Simulation summary

Formula  Space group  Method  Result  measured
Cd8Te7S  No. 216  DFT (r2SCAN)  electronic permittivity by r2SCAN 7.40  -
AgLiSiF6  No. 163  r²SCAN+rVV10  formation energy -2.94 eV/atom  -
Li2In2SiS6  Cc  DFT (r2SCAN)  density 3.13 g/cm³; energy above competing phases -9 meV/atom; cohesive energy 3.80 eV/atom  density = 3.203 g/cm³ (monoclinic, from X-ray cell)
Cu11Ba3  No. 71  r²SCAN+rVV10  volume 18.9 Å³/atom  -